## N$_{2}$NbTi (I4$_{1}$/amd)
DFT-r2SCAN results
lattice constant a: 4.332 Å
lattice constant c: 8.644 Å
density: 6.912 g/cm³
mean distance to the nearest neighbour: 2.127 Å

## GeMgO$_{8}$Sb$_{2}$ (C2/m)
r2SCAN+D3(BJ)-ATM results
remark: doubtful
hole mass (harmonic mean over directions): 1.400 m_e

## WZ aluminium arsenide, uniaxially strained by -1.2% along [0001]
DFT-r2SCAN results
lattice constant a: 4.014 Å
lattice constant c: 6.507 Å
density: 3.728 g/cm³
mean distance to the nearest neighbour: 2.450 Å
shortest distance from As to its first shell of neighbours: 2.450 Å
longest distance from As to its first shell of neighbours: 2.453 Å
observed: unstrained AlAs (zincblende, F-43m): density = 3.76 g/cm³ (calculated from lattice parameter)

## CuSbTe (C2/c)
PET-OMat-S (machine-learned potential) results
energy of formation: -0.01 eV per atom